First-principles data

LAK on r²SCAN geometries predicts that 3C-SiC:Ge (F-43m, [Ge] = 1.8×10²¹ cm⁻³, 3.7% of C sites) (periodically repeated neutral dopants, lattice constants fixed at the undoped r2SCAN values, no SOC) (remark: not checked against measurements) has a number of itinerant carriers in the host bands per dopant of 0.00.
RPBE on r²SCAN geometries gives Ru substituting for Ag at the unstable stacking fault for 1/6[11-2] slip on (111) in metallic silver (space group Fm-3m) (remark: not checked against measurements) an E_seg at the site nearest the fault plane, negative for binding of 0.070 eV and a ΔE_seg (most favorable site near the fault, negative = segregation favored) of -0.001 eV.
rev-vdW-DF2//r²SCAN+rVV10 predicts that the reaction GaCl2* + F* + SiCl4(g) → GaCl3* + SiFCl3(g) at the added Ga atom (originally bonded to 6 F) on GaF3(01-12) with one added GaF3 unit (2.01 nm² supercell) (remark: not checked against measurements) has a ligand uptake energy (negative = exothermic) of -0.58 eV.
DD-PBE0 gives F_i in a-In-Ga-Zn-O (In:Ga:Zn = 4:1:1) (site of a twofold-coordinated fluoride anion at charge -1, F–Ga and F–In distances of 1.88 and 2.32 Å respectively, Fermi energy at the conduction band edge, with respect to ½F2) (remark: a learned potential made the glass; not checked against measurements; one site in one model) an E^f (q = -1) of -2.91 eV.
r2SCAN predicts that the Li interstitial next to Zn on a lattice site in diamond cubic elemental silicon (ground-state structure at each charge state q) has an Ω_rel at q = 0 of 7.2 Å³, a min. slope of formation energy vs. (001) biaxial tensile strain across orientational variants of the defect, charge 0 of -66 meV/%, a largest (most positive or least negative) strain derivative of the formation energy among defect orientations, (001) biaxial tension, q = 0 of -50 meV/%, a lowest slope of formation energy vs. tensile strain among defect orientations, uniaxial stress along [110], charge 0 of -54 meV/% and a dE_f/dε for uniaxial stress ∥ [110] (ε > 0 in tension, q = 0, max. over orientations) of 8 meV/%.
a mean-field microkinetic model on RPBE//rev-vdW-DF2 (worse than guessing on published processes) gives thermal atomic layer deposition of TiSi2 from TiCl4 and then SiH3N(CH3)2 on the silicon-terminated C54-TiSi2(111) surface (doses: 10 Pa for 2 s then 100 Pa for 10 s, with 5 s purges) (remark: this model missed its lab check; some by-products' volatility is assumed; saturation is unsure, as dense layers rebuild the surface; no growth of TiSi2; that may be false, as this functional puts deposition too far uphill) a net Si GPC at 200 °C of 0.00 atoms/nm², a net Ti GPC at 200 °C of 0.00 atoms/nm², a net Si GPC at 300 °C of 0.00 atoms/nm², a net Ti GPC at 300 °C of 0.00 atoms/nm², a net Si GPC at 400 °C of 0.00 atoms/nm² and a net Ti GPC at 400 °C of 0.00 atoms/nm².
r²SCAN+rVV10 predicts that 2-atom Al nucleus on a Ru(0001) substrate (most stable isomer lying flat on the surface) (remark: the program warned about an electronic state) has a minimum intra-cluster Al-Al bond length of 2.82 Å, a shortest adsorbate–Ru(surface) distance of 2.46 Å, a net Bader charge of the cluster of 2.28 e, a net Hirshfeld spin moment of the cluster of 0.0 μ_B and an E_adh, frozen free-cluster reference (positive = bound) of 7.36 eV.
ωB97X-D3(BJ) predicts that the transition state of the gas-phase protolysis Ir(EtCp)(chd) + HCl → Ir(chd)Cl + EtCpH (singlet path; EtCpH: 1-ethylcyclopentadiene, chd: 1,3-cyclohexadiene) has an imag. freq. (abs. value) of 252 cm⁻¹ and a sum of Hirshfeld atomic charges Σq over the fragment from reactant 1 of 0.53 e.
PBE0-D3(BJ)//ωB97X-D3(BJ) gives the gas-phase dissociative ionization e⁻ + ZrHF3 → ZrF3 + H⁺ + 2 e⁻ (remark: not checked against measurements) a thermochemical threshold at 0 K of 16.64 eV.
PBEsol on HSE06 geometries predicts that Al-site Fe in alpha-aluminum(III) oxide (charge +1, spin 1, about C1 symmetry, nucleus: Fe with 6 O at 1.84 to 1.92 Å, part of the defect and with the most spin) has an integrated spin magnetization in the atom's Voronoi volume of 1.727 electrons.
LAK on r²SCAN geometries predicts that an In atom (neighbours O at 2.05, 2.13 and 2.18 Å; nearest metal Zn at 2.91 Å; 1.82 Å from the defect) with the most spin in its sphere at an O vacancy (charge +1; the missing O was bonded to 1 In, 2 Ga and 1 Zn; nearest metals In at 1.8 Å, Ga at 2.1 Å, Zn at 2.1 Å, Ga at 2.2 Å and In at 3.8 Å) in a-InGaZnO (In:Ga:Zn = 3:1:2) (remark: not checked against measurements; a learned potential made the glass; it may ionize in a larger cell; the isotropic part lacks core polarization; this form is never the stable one in HSE06) has a ¹¹⁵In isotropic hyperfine coupling constant of 5934 MHz, a principal value of A(¹¹⁵In) with the smallest magnitude of 5838 MHz, a ¹¹⁵In A-tensor principal value (middle by absolute value) of 5840 MHz and a ¹¹⁵In hyperfine interaction along the principal axis of strongest coupling of 6123 MHz.
rev-vdW-DF2//r²SCAN+rVV10 predicts that tetrakis(dimethylamido)zirconium adsorbed on a full inhibitor layer of (dimethylamino)trimethylsilane (bound by SiMe3(NMe2) + H* → SiC3H9* + C2H7N; 3.0 per nm²), less one molecule per cell, on monoclinic ZrO2(-111), hydroxylated (4.5 bridging OH per nm²) (surface cell area 1.33 nm²) (remark: not checked against measurements; includes a rearrangement of the surface) has a molecular E_ads, negative for exothermic adsorption of -0.73 eV.
r²SCAN+rVV10//rev-vdW-DF2 gives Ti(N(CH3)2)2CpN adsorbed on N/Ti-terminated TiN(100) (remark: the same calculation in rev-vdW-DF2 missed its lab check) a formation energy taking Ti(s), CH4(g), NH3(g) and H2(g) as the reference states of 6.59 eV.
optB88-vdW//r²SCAN+rVV10 gives the reaction [C4H9S]* + HfCl4 → Cl* + [C4H9S]HfCl3 at a full inhibitor layer of butanethiol (bound by BuSH → C4H9S* + ½ H2; 6.1 per nm²) on bare Co(0001) (1.47 nm² cell) (remark: not checked against measurements) a ΔE, separated reactants → adsorbed products of 0.38 eV.
r2SCAN gives Zr-substituted InGaZnO4 (R3m, 11.1% of the Ga sublattice, 1.4×10²¹ cm⁻³) (periodically doped crystal, Ga and Zn segregated by layer, neutral dopants, cell held at the pristine r2SCAN size and shape, no spin-orbit interaction) (remark: not checked against measurements) a mean height above the valence-band top of the Zr d level resonant with the conduction band of 4.94 eV, a lower edge of the Zr d level in the conduction band relative to the VBM of 4.64 eV, a Zr d-level top in the CB (relative to VBM) of 5.21 eV, a Zr d-level occupancy (level in the CB) of 0.0 % and a Zr-projected weight of the Zr d resonance in the conduction band of 56 %.
ωB97X-D3(BJ) predicts that gaseous SeCl(SH)⁻ (doublet, anion of: chloro(sulfanyl)selenium) has a zero-point energy EZP of 0.268 eV.
r²SCAN+rVV10//rev-vdW-DF2 gives splitting of adsorbed cyclo[CH(SiCl2)CHCHCHCH] into adsorbed Cp and adsorbed SiCl2 on the Si-terminated (10-12) facet of TaSi2 (remark: not checked against measurements) an energy change of the surface reaction, each species adsorbed on its own of 0.47 eV.
r2SCAN predicts that Ge-alloyed polar Pca2₁ Hf0.5Zr0.5O2 with Ge on 6.25% of cation sites ((001) layer strained biaxially by -3%, random alloy modelled by a single Hf15Zr15Ge2O64 SQS, no domain walls, long axis as 1 and polarization direction as 3, fluorite taken as the nonpolar reference) (remark: not checked against measurements) has an elastic stiffness constant C44 of 97 GPa, an elastic stiffness constant C55 of 99 GPa and an elastic stiffness constant C66 of 143 GPa.
r2SCAN predicts that S on O's site in monoclinic HfO2 (space group P21/c) (on the O site with 3 Hf neighbours at a mean 2.08 Å, net spin 0 μB at charge +8 and 1 μB at charge +7) (remark: it has rearranged away from the named sites; the same atoms are lower as another defect; one charge is never the lowest (negative U); an unsure charge correction; the carrier changes its orbital on the way; one vibration describes it poorly; the host also self-traps holes; such barriers missed their lab check, and real ones can be far lower) has a ΔEb for hole capture, q = +7 (classical, from potential energy curves along the configuration coordinate) of 0.86 eV.
B2GP-PLYP-D3(BJ)//ωB97X-D3(BJ) gives the gas-phase dissociative electron attachment e⁻ + Si(nPr)F3 → SiF3⁻ + nPr (remark: not checked against measurements) a thermochemical threshold at 0 K of 1.81 eV.
a collision-limit estimate on CCSD(T)//PBE0-D3(BJ) with Lindemann falloff predicts that the gas-phase reaction Al(CH3CH(CH2)CH3)2(Me-amd) → Al(CH3CH(CH2)CH3)(Me-amd) + CH3CH(CH2)CH3 (Me-amd: N,N'-dimethylacetamidinate) (remark: not checked against measurements) has an upper bound on the rate constant as log10(k/s⁻¹), 300 °C, 100 Pa N2 of -10.1.
HSE06 (partly with r²SCAN force constants) + T-matrix and Boltzmann transport gives Bi on a lattice site in alpha-germanium (N_defect = 1e20 cm^-3, charge state +1, free-carrier scattering omitted) (remark: the same calculation in r2SCAN missed its lab check on dopants that give free carriers) a decrease in the lattice contribution to the thermal conductivity at 300 K of 41 % and an added lattice thermal resistivity Δ(1/κL) at 300 K of 10 m K/kW.
HISS predicts that zinc in place of indium plus added hydrogen close to where amorphous Al2O3 meets the (001) surface of bixbyite-phase In2O3 (in the bixbyite In2O3 region, d = 3.9 Å from interface 1) (remark: one site in one model; not checked against measurements) has an E_bind of H (isolated-atom reference, positive = stable against loss of the atom), same charge +1 with and without the atom of 4.30 eV, an E_bind of H (isolated-atom reference, positive = stable against loss of the atom), same charge 0 with and without the atom of 5.03 eV, an E_bind referenced to a free H atom (Fermi energy at the VBM of bixbyite-phase In2O3, positive if favorable) of 5.65 eV, an Eb vs. free H atom (EF = Ev + Eg/2 in bixbyite In2O3, > 0 if bound) of 4.67 eV and a H binding energy Eb (free-atom reference, positive if bound, EF at the bixbyite In2O3 CBM) of 2.89 eV.
optB88-vdW//rev-vdW-DF2 predicts that the reaction Mo(acac)3* + O* → Mo(CH3C(O)CC(CH3)O)(acac)2* + OH* on Mo(110) (acac: acetylacetonate) (remark: this method puts whole depositions too far uphill) has an energy change of the surface reaction, each species adsorbed on its own of 0.86 eV.